Cl5 Na1 Np1 Tl1 [C2/c]
functional: HSE06
calculated E_gap: 3.58 eV

C14H10BrN3 [Cc]
functional: HSE06
calculated E_gap: 2.55 eV

Ba2 O6 Sb1 Sr1 [R-3]
functional: HSE06
calculated E_gap: 0.51 eV

GdCrSeO6 [P-31c]
functional: r2SCAN+U
calculated E_gap: 2.45 eV

Er2 Rb3 S6 Tb1 [C2/m]
functional: r2SCAN+rVV10
remark: 4f levels left out
calculated E_gap: 2.61 eV

Hf1 Mn1 Na1 S4 [Cm]
functional: HSE06
calculated E_gap: 0.00 eV

Cl12 Mg5 V1 [C2/m]
functional: HSE06
calculated E_gap: 4.74 eV

LaZnSbS [R-3m]
functional: HSE06
calculated E_gap: 0.34 eV

Cl2 F4 Hf1 K2 [C2/m]
functional: r2SCAN
calculated E_gap: 6.29 eV

C24H20BRb [I-42m]
functional: r2SCAN+rVV10
calculated E_gap: 3.97 eV

anti-ReO3-type Na3N
functional: HSE06
calculated E_gap: 0.00 eV

La2Zn3InAl4 [P-4m2]
functional: r2SCAN
calculated E_gap: 0.00 eV

C3 Cl3 N3 [C2/c]
functional: HSE06
calculated E_gap: 5.22 eV

Br4 Ga1 In1 K2 [P2/m]
functional: HSE06
calculated E_gap: 3.31 eV

HgNp2Br8 [C2/m]
functional: HSE06
calculated E_gap: 0.86 eV

B1 Mn1 Na3 O7 P1 [P21/m]
functional: HSE06
calculated E_gap: 3.64 eV

Mn2Pd8In [C2/m]
functional: r2SCAN
calculated E_gap: 0.00 eV

K2 O2 Se1 Ti1 [C2/c]
functional: HSE06
calculated E_gap: 3.31 eV

Au1 Bi1 Se3 Sr1 [P21/m]
functional: HSE06
calculated E_gap: 0.00 eV

C11H6Cl2FN [P-1]
functional: HSE06
calculated E_gap: 4.20 eV

O4 Pt2 Y1 [I41/a]
functional: r2SCAN
calculated E_gap: 0.00 eV

Fr2 O2 S2 U1 [C2/m]
functional: HSE06
calculated E_gap: 2.63 eV

Cs5 P3 Si1 [Pnma]
functional: HSE06
calculated E_gap: 1.50 eV

Ba3CuZn3 [C2/m]
functional: r2SCAN
calculated E_gap: 0.00 eV